| Compound | Space group | Theory | Formation energy [eV per atom] |
|---|---|---|---|
| ZrAgGa2 intermetallic | P4/mmm | RPA@r2SCAN | -0.41 |